Formula & Space group & Case & observed & Functional & Result \\
\hline
Ba2TiSnO6 & Amm2 & F substituting for O (next to 1 Sn and 1 Ti), 16.7% F & - & r²SCAN & cell length a 8.458 angstrom; b lattice parameter 5.814 angstrom; cell length c 5.814 angstrom; ⟨d⟩ from the doped site to its 2 NNs 2.238 angstrom; relative variation of the volume per atom 4.850 % \\
SnGe3 & R3m & As substituting for Ge (next to 1 Ge and 3 Sn), 1 in 21 & - & GGA-PBEsol & cell length a 4.180 angstrom; cell length c 20.60 angstrom; ⟨d⟩ from the doped site to its 4 NNs 2.613 angstrom; relative variation of the volume per atom 0.803 % \\
Al₂MnTe₄ & Fmm2, orthorhombic & substitutional gallium on the manganese site (Ga_Mn), sublattice concentration 1/4 & - & GGA-PBEsol & cell length a 8.334 angstrom; b lattice parameter 8.319 angstrom; cell length c 12.16 angstrom; ⟨d⟩ from the doped site to its 4 NNs 2.675 angstrom; relative variation of the volume per atom -0.644 % \\
Ba₂F₂BrCl & P4mm, tetragonal & - & - & GGA-PBEsol & cell length a 4.399 angstrom; cell length c 7.287 angstrom \\
AuCuSnBi & P3m1 & In substituting for Sn, 1 in 9 & - & GGA-PBE & cell length a 4.443 angstrom; cell length c 5.363 angstrom; ⟨d⟩ from the doped site to its 6 NNs 2.885 angstrom; relative variation of the volume per atom -0.103 % \\
MoWS₃Se & P3m1, trigonal & substitutional bismuth on the tungsten site (Bi_W), sublattice concentration 1/4 & - & r2SCAN+D3(BJ) & cell length a 3.311 angstrom; cell length c 12.35 angstrom; ⟨d⟩ from the doped site to its 6 NNs 2.624 angstrom; relative variation of the volume per atom 5.471 % \\
CoFeB & Ima2, orthorhombic & substitutional carbon on the boron site (C_B), 25% C-doped & - & GGA-PBEsol & cell length a 4.222 angstrom; b lattice parameter 4.917 angstrom; cell length c 4.899 angstrom; ⟨d⟩ from the doped site to its 10 NNs 2.094 angstrom; relative variation of the volume per atom -0.843 % \\
ScCu3In2O6 & C2/m & - & - & GGA-PBEsol & cell length a 5.680 angstrom; b lattice parameter 9.841 angstrom; cell length c 6.022 angstrom; crystallographic density Dx 5.831 g/cc; mean NN distance 1.902 angstrom; conventional-cell β 108.3 ° \\
BAlNP & R3m, rhombohedral & substitutional carbon on the nitrogen site (C_N), sublattice concentration 1/7 & - & GGA-PBEsol & cell length a 3.157 angstrom; cell length c 16.04 angstrom; average nearest-neighbor distance at the doped site 1.586 angstrom; relative variation of the volume per atom 0.842 % \\
Ti₂ZrC & P6₃/mmc, hexagonal & substitutional phosphorus on the carbon site (P_C), 12.5% P-doped & - & GGA-PBEsol & cell length a 3.072 angstrom; cell length c 15.18 angstrom; ⟨d⟩ from the doped site to its 6 NNs 2.287 angstrom; relative variation of the volume per atom 2.405 % \\
Nb₂TaCN₂ & P6̄m2, hexagonal & substitutional vanadium on the niobium site, sublattice concentration 1/8 & - & GGA-PBEsol & cell length a 2.947 angstrom; cell length c 8.516 angstrom; ⟨d⟩ from the doped site to its 6 NNs 2.192 angstrom; relative variation of the volume per atom -1.517 % \\
VHfSi & P4/nmm, tetragonal & - & a = 3.662, c = 7.135 Å (PbFCl type) & r²SCAN & cell length a 3.645 angstrom; cell length c 7.144 angstrom \\
Pt₂CsSe₃ & R3̄m, rhombohedral & substitutional phosphorus on the selenium site (P_Se), sublattice concentration 1/12 & - & DFT-LDA & cell length a 7.400 angstrom; cell length c 20.41 angstrom; ⟨d⟩ from the doped site to its 3 NNs 2.292 angstrom; relative variation of the volume per atom -0.179 % \\
Sn2SSe2Te & Pm & - & - & r2SCAN+D3(BJ) & cell length a 6.348 angstrom; b lattice parameter 3.874 angstrom; cell length c 6.653 angstrom; crystallographic density Dx 5.633 g/cc; mean NN distance 2.686 angstrom; conventional-cell β 90.31 ° \\
Ta6O & C2/m & - & - & GGA-PBEsol & cell length a 4.849 angstrom; b lattice parameter 9.591 angstrom; cell length c 4.845 angstrom \\
Al₂Co₃GeO₈ & Imm2, orthorhombic & substitutional nickel on the cobalt site (Ni_Co) (6-fold site), sublattice concentration 1/6 & - & GGA-PBEsol & cell length a 5.621 angstrom; b lattice parameter 5.782 angstrom; cell length c 8.241 angstrom; ⟨d⟩ from the doped site to its 6 NNs 2.015 angstrom; relative variation of the volume per atom -0.101 % \\
ordered W₀.₅Mo₀.₅Se₂ & P6̄m2, hexagonal & substitutional nitrogen on the selenium site (N_Se) (next to 3 Mo), sublattice concentration 1/16 & - & rVV10 & cell length a 3.330 angstrom; cell length c 13.15 angstrom; ⟨d⟩ from the doped site to its 3 NNs 2.010 angstrom; relative variation of the volume per atom -1.363 % \\
GeSi₅ & P3m1, trigonal & substitutional indium on the germanium site (In_Ge) (site 2 of 2), sublattice concentration 1/6 & - & GGA-PBE & cell length a 3.887 angstrom; cell length c 19.41 angstrom; ⟨d⟩ from the doped site to its 4 NNs 2.549 angstrom; relative variation of the volume per atom 1.291 % \\
WNbS₃Se & P3m1, trigonal & substitutional zirconium on the niobium site (Zr_Nb), sublattice concentration 1/4 & - & PBE+D3(BJ) & cell length a 3.273 angstrom; cell length c 12.25 angstrom; ⟨d⟩ from the doped site to its 6 NNs 2.574 angstrom; relative variation of the volume per atom 1.798 % \\
Zr4CN3 & R-3m & Nb substituting for Zr (next to 3 C and 3 N), 1 in 16 & - & GGA-PBE & cell length a 3.264 angstrom; cell length c 32.03 angstrom; ⟨d⟩ from the doped site to its 6 NNs 2.292 angstrom; relative variation of the volume per atom -0.799 % \\
In₄Ca₄SbAs₃ & R3m, rhombohedral & substitutional phosphorus on the antimony site (P_Sb), sublattice concentration 1/4 & - & GGA-PBEsol & cell length a 8.311 angstrom; cell length c 16.42 angstrom; ⟨d⟩ from the doped site to its 7 NNs 2.932 angstrom; relative variation of the volume per atom -1.220 % \\
InAs & I4̄m2, tetragonal & with -3% equibiaxial strain applied parallel to (001) & - & GGA-PBEsol & cell length a 4.175 angstrom; cell length c 6.290 angstrom \\
TaNbSb2 & Imm2 & Se substituting for Sb (next to 4 Nb and 2 Ta), 5.56% Se & - & GGA-PBEsol & cell length a 3.686 angstrom; b lattice parameter 3.691 angstrom; cell length c 12.05 angstrom; ⟨d⟩ from the doped site to its 6 NNs 2.678 angstrom; relative variation of the volume per atom -0.943 % \\
B2 RhY & - & substitutional iridium on the rhodium site (Ir_Rh), 25% Ir-doped & - & GGA-PBEsol & cell length a 3.383 angstrom; ⟨d⟩ from the doped site to its 8 NNs 2.929 angstrom; relative variation of the volume per atom 0.011 % \\
GaAlPAs & Pmm2 & In substituting for Al, 1 in 8 & - & r²SCAN & cell length a 3.951 angstrom; b lattice parameter 3.954 angstrom; cell length c 5.592 angstrom; ⟨d⟩ from the doped site to its 4 NNs 2.557 angstrom; relative variation of the volume per atom 1.340 % \\
Ti₄Sb₃ & I4̄3d, cubic & - & - & GGA-PBEsol & cell length a 8.106 angstrom \\
wurtzite ZnTe & - & - & a = 4.31, c = 7.09 Å (hexagonal high-temperature form, high-temperature form, above 430 C); ZnTe (zincblende, F-43m): density = 5.72 g/cm³ (300 K) & GGA-PBE & cell length a 4.360 angstrom; cell length c 7.176 angstrom; crystallographic density Dx 5.426 g/cc; mean NN distance 2.675 angstrom; minimum interatomic distance 2.675 angstrom \\
ZnGeN₂ & P3m1, trigonal & substitutional oxygen on the nitrogen site (O_N) (next to 1 Ge and 3 Zn), sublattice concentration 1/18 & - & GGA-PBE & cell length a 3.234 angstrom; cell length c 5.348 angstrom; ⟨d⟩ from the doped site to its 4 NNs 2.046 angstrom; relative variation of the volume per atom 1.113 % \\
AlGaAsSb & P3m1, trigonal & substitutional tin on the aluminum site (Sn_Al), sublattice concentration 1/9 & - & GGA-PBEsol & cell length a 4.206 angstrom; cell length c 6.885 angstrom; ⟨d⟩ from the doped site to its 4 NNs 2.730 angstrom; relative variation of the volume per atom 1.398 % \\
ordered Mg₀.₅Zn₀.₅O & P3m1, trigonal & substitutional copper on the zinc site (Cu_Zn) (site 1 of 2), sublattice concentration 1/8 & - & GGA-PBE & cell length a 3.293 angstrom; cell length c 10.44 angstrom; ⟨d⟩ from the doped site to its 4 NNs 2.013 angstrom; relative variation of the volume per atom -0.195 % \\
BiScSb₂Se₆ & - & substitutional manganese on the scandium site (Mn_Sc) in a sheet, sublattice concentration 1/4 & - & r²SCAN & cell length a 3.985 angstrom; b lattice parameter 7.120 angstrom; thickness d from the bottommost to the topmost atom 6.828 angstrom; ⟨d⟩ from the doped site to its 6 NNs 2.676 angstrom; areal strain based on area per atom -0.501 % \\
ZrSi & P6₃/mmc, hexagonal & - & ZrSi (phase not stated): density = 5.56 g/cm³ (X-ray) & GGA-PBEsol & cell length a 3.692 angstrom; cell length c 6.807 angstrom; crystallographic density Dx 4.930 g/cc; mean NN distance 2.728 angstrom; minimum interatomic distance 2.728 angstrom \\